First-principles data

## gas-phase ion-pair formation e⁻ + AlMe2(OSiH3) → AlMe2⁺ + SiH3O⁻ + e⁻
CCSD(T)//ωB97X-D3(BJ) results
remark: not checked against measurements
reaction threshold energy from thermochemistry at 0 K: 8.91 eV